Calculated properties

Calculations on a surface Si atom (bonded to 3 C, and to F of the adsorbate; 0.1 Å below the adsorbate-free surface's top heavy atom) beside reacted F2 (split into F (on Si) and HF (with H from the slab, with no bond to the surface)) on 4H-SiC(0001) slab with one H atom bonded to each top-layer Si atom (adsorbate coverage of 1.02 per nm²) with r2SCAN on r2SCAN+rVV10 geometries (remark: other products may be lower) yield an initial-state Bader charge of Si (no core hole) of 2.90 e and a final-state Bader charge of Si, including the core-hole charge of 2.13 e.